Calculated properties

With r2SCAN with spin–orbit coupling, we obtain for CsBe2SbCl8 (space group R-3) a r2SCAN gap with the coupling of 3.32 eV.